compound & system & functional & remark & result \\
\hline
bare W(110) versus amorphous Si3N4 with 4.3 NH2 and 4.3 NH per nm² & initial uptake of bis(tert-butylimido)bis(dimethylamido)molybdenum after the inhibitor bis(dimethylamino)dimethylsilane (100 Pa; a full layer wherever it stays), precursor at 10 Pa & transition-state theory on rev-vdW-DF2//r2SCAN+rVV10 (no better than guessing on published processes) & this method missed its lab check on sticking probabilities; first steps on ideal surfaces, not a film's selectivity; one patch of a glass that a learned potential made; the slab has a lower form; this approach missed its lab check on selectivity; uptake on W(110) is rough & log10 of the W(110)/Si3N4 uptake rate ratio at 150 °C -36.6; log10 of the W(110)/Si3N4 uptake rate ratio at 250 °C -29.9; log10 of the W(110)/Si3N4 uptake rate ratio at 350 °C -25.3 \\
isolated neutral Li–Mo atom pair & interaction energy as a fraction of the bare internuclear repulsion, lowest state identified & scalar-relativistic r2SCAN & not checked against measurements & V(r)/[Z₁Z₂e²/(4πε₀r)] at a separation of 2.4 Å -0.000699 \\
amorphous In-Ga-Zn-O (In:Ga:Zn = 3:1:1) & Zn atom (bonded to 4 O; 2.50 Å from the defect) at interstitial H (charge -1; as H on metal; nearest metals Zn at 1.7 Å, In at 1.9 Å, Zn at 2.5 Å, Ga at 3.0 Å and In at 3.1 Å) & r²SCAN & such values missed their lab check; a learned potential made the glass; usually not the lowest form at this charge & ⁶⁷Zn quadrupolar coupling constant C_Q -17.9 MHz; electric field gradient asymmetry parameter 0.48 \\
bcc W(110) roughened by 0.5 monolayer of its own atoms on random lattice sites & mean of 2 samples, 114 Å² surface cell & r2SCAN + Boltzmann transport & this method missed its lab check & degree of diffuse electron scattering, 1 - p (0 when purely specular) 0.686; thickness-normalized surface resistivity contribution, Δρ·t per surface, thick film, current-direction average 9.98 μΩ cm nm; (ρ_film − ρ0)·t/2 for a thick film with two identical surfaces, j ∥ [001] 12.88 μΩ cm nm; (ρ_film − ρ0)·t/2 for a thick film with two identical surfaces, j ∥ [1-10] 7.09 μΩ cm nm \\
gas-phase reaction Mo(NtBu)2(OH)2 → Mo(NtBu)2(OH) + OH & - & a collision-limit estimate on ωB97M(2)//PBE0-D3(BJ) & not checked against measurements & log10 of an upper bound on the high-pressure rate constant in s⁻¹ at 200 °C -28.5; log10 of an upper bound on the high-pressure rate constant in s⁻¹ at 300 °C -20.3; log10 of an upper bound on the high-pressure rate constant in s⁻¹ at 400 °C -14.5 \\
melt-quenched amorphous InGaZnO4 (quench rate 270 K/ps) & In atom (neighbours O at 2.05, 2.16, 2.20, 2.21, 2.28 and 2.30 Å; nearest metal Zn at 2.73 Å; 4.7 Å from the defect) at an O vacancy (charge +1; the missing O was bonded to 1 In, 1 Ga and 2 Zn; nearest metals Ga at 1.7 Å, In at 2.4 Å, Zn at 2.4 Å, Zn at 2.9 Å and Zn at 3.4 Å) & LAK on r2SCAN geometries & not checked against measurements; a learned potential made the glass; the structure isn't a minimum in HSE06; the isotropic part lacks core polarization; this form is never the stable one in HSE06 & isotropic ¹¹⁵In HFCC 26.0 MHz; ¹¹⁵In HFCC (smallest-magnitude principal component) 24.2 MHz; ¹¹⁵In HFCC (intermediate-magnitude principal component) 24.3 MHz; largest-magnitude principal value of the ¹¹⁵In hyperfine tensor 29.4 MHz \\
amorphous SiO2 with a surface OH density of 4.1 nm⁻² & C atom (in C8H18MoN2; bonded to N and 3 C; C-N 1.45 Å, C-C 1.53 Å) of the adsorbed product of the step O-H* + O-Mo(NtBu)2(NMe2)* → (O)2Mo(NtBu)2* + HNMe2 (earlier: Mo(NtBu)2(NMe2)2 binds at O-H and loses NMe2 as HNMe2), coverage = 0.69/nm2 & HSE06 ΔSCF on r2SCAN+rVV10 geometries & not checked against measurements; one small patch, and a learned potential made the glass; the surface is metastable, as it has a lower form; the product may have lower forms & core-level C 1s binding-energy shift (relative to C bonded to N and 3 C in gaseous Mo(NtBu)2(NMe2)2) 0.20 eV \\
clean Mo(110) & reaction Mo(C6H6)2 → C12H11Mo* + H* (by C-H scission) at a full inhibitor layer of acetylacetone (enol) (bound by Hacac → C5H7O2* + ½ H2; 3.3 per nm²), less one molecule per cell,, 1.54 nm² supercell & optB88-vdW//r2SCAN+rVV10 & not checked against measurements; a spectator ligand has slipped on or left its metal; a structure isn't fully relaxed; from a constrained structure, not a true saddle & ΔETS (vs. separated reactants) 1.59 eV; ETS − EIS, with the adsorbed state as initial state (IS) 2.52 eV; inhibitor-induced shift in transition-state energy (inhibited minus uninhibited surface, each at its best site) 4.22 eV \\
amorphous In-Zn oxide (In:Zn = 1:1) & O vacancy (charge +1; the missing O was bonded to 2 In and 2 Zn; nearest metals Zn at 1.9 Å, In at 2.0 Å, In at 2.1 Å, Zn at 2.3 Å and Zn at 3.1 Å) & LAK on r2SCAN geometries & not checked against measurements; a learned potential made the glass; it may ionize in a larger cell; this form is never the stable one in HSE06 & RMS field spread σB of the whole In, Ga and H EPR hyperfine pattern about its center of gravity 116.3 mT; second-moment width √M2 of the full In, Ga and H ESR hyperfine envelope omitting the nucleus with the largest share of M2 37.3 mT; spin participation ratio (as a fraction of a cell of about 160 atoms) 0.098 \\
clean (-111)-oriented monoclinic HfO2 surface & N atom (bonded to 2 C and Hf; one of 2 alike) of intact adsorbed Hf(NMe2)4, coverage = 0.76/nm2 & r2SCAN on r2SCAN+rVV10 geometries & - & N Bader charge (ground state) -1.28 e; Bader charge on core-ionised N, counting the hole's positive charge -1.20 e; screening electrons gained by the adsorbate with the core hole (Bader count, which overstates charge transfer) 0.17; spread of the N 1s initial-state shifts across like atoms (highest minus lowest) 0.26 eV \\
gas-phase dissociative ionization e⁻ + LaMe3 → LaMe2 + CH3⁺ + 2 e⁻ & - & B2GP-PLYP-D3(BJ)//ωB97X-D3(BJ) & not checked against measurements & thermochemical reaction threshold ΔE(0 K) 12.41 eV \\
PSG with a 1:8 P:Si atomic ratio (modeled as Si32P4O74) & reaction P-O + NH3 → P-NH2 + H-O of one molecule with one P-O bond, at a representative 1.55 Å P–O bond, attacked P coordinated by 4 O, leaving O by 1 P and 1 Si, P–O–Si angle 147° & r2SCAN on r2SCAN+rVV10 geometries & the same calculation in r2SCAN+rVV10 missed its lab check on reaction energies; the glass is a bond-switching model & energy change on reaction, starting from the free gas and the gas-free glass (negative when favoured) 0.80 eV \\